Calculated properties

CuMoRu in I4mm, tetragonal by RPA@r²SCAN -> formation energy from the elements 0.17 eV/atom
CdO2Sn in Imma, orthorhombic by LDA (remark: doubtful: it includes the strain energy of another functional's geometry) -> formation energy from the elements -1.21 eV/atom